| crystal | symmetry | case | method | remark | result |
|---|---|---|---|---|---|
| ZnSnSb2 | I-42d | +3.6% biaxial strain in the (001) plane, other dimensions held | optPBE-vdW | - | E(ε) − E(0) 20.88 meV per atom; average in-plane normal stress (+ tensile, − compressive) 2.638 GPa |
| BiGa3Te6 | R3m | - | hybrid DFT (HSE06) | - | calculated band gap 0.00 eV |
| cubic PdFe₄Cr | F4̄3m | - | mBEEF | - | V/N 13.2 Å³/atom |
| tetragonal AlGaBeTe₄ | I4̄ | +1.6% equibiaxial strain in (001), other strain components zero | HISS+SOC | - | lowest q = 0 optical phonon frequency ν_opt (minus sign if imaginary) 75.20 cm^-1 |
| Ba2MnH7 | Cm | on the lattice of Ba2ReH7 | hybrid DFT (HSE06) | - | calculated band gap 2.66 eV |
| Si4C3Ge | Pmm2 | - | hybrid DFT (HSE06) | without LO-TO splitting | highest phonon wavenumber at q = 0 (without LO–TO splitting) 800 cm^-1 |
| tetragonal Ni₂HfSi₂ | I4/mmm | at 10 gigapascals | hybrid DFT (HSE06) | - | calculated band gap 0.00 eV |
| trigonal Si₅C | P3m1 | +1.6% biaxial strain parallel to (0001) | MACE-MPA-0 (machine-learned potential) | without LO-TO splitting | highest phonon wavenumber at q = 0 (without LO–TO splitting) 633 cm^-1 |
| monoclinic SnCdLi₂S₃Se | Cm | - | PBEsol+D3 | - | V/N 22.4 Å³/atom |
| L10 iron platinum | P4/mmm | - | DFT-PBEsol | without LO-TO splitting | highest phonon wavenumber at q = 0 (without LO–TO splitting) 240 cm^-1 |
| rhombohedral W₆Ti | R3̄m | - | DFT (r2SCAN) | - | a-axis lattice constant 4.469 Å; unit cell dimension c 19.22 Å; volumetric mass density 17.25 g cm⁻³; mean nearest-neighbour distance 2.714 Å |
| trigonal W₃Nb₂TaC₃ | P3m1 | - | DFT-PBEsol | without LO-TO splitting | highest phonon wavenumber at q = 0 (without LO–TO splitting) 679 cm^-1 |
| rhombohedral InScS₂ | R3̄m | - | DFT-PBEsol | - | formation energy per atom -1.34 eV/atom |
| monoclinic InLuK₂O₄ | P2/m | - | r²SCANh | - | calculated band gap 3.94 eV |
| monoclinic ordered LaGaTe₁.₅Se₀.₅ | Pm | - | DFT-PBEsol | - | formation energy per atom -1.19 eV/atom |
| Nb2TiSiC4 | P3m1 | +0.8% uniaxial strain along [11-20] | SevenNet-l3i5 (machine-learned potential) | - | E(ε) − E(0) 0.337 meV per atom; σ (uniaxial, tension positive) 1.018 GPa |